Computed values

| crystal | symmetry | method | remark | directionally averaged hole effective mass (harmonic mean) [m₀] |
|---|---|---|---|---|
| SrP4 | P21/c | HLE16 | - | 0.582 |
| cubic AlVO4 | F-43m | HSE06 hybrid DFT | doubtful | 1.724 |
| orthorhombic Cd2HgSeTe2 | Imm2 | revTPSS | doubtful: the gap is so narrow that the bands may be inverted | 0.078 |
| monoclinic HfSiGe2O8 | P2/m | AM05 | - | 1.653 |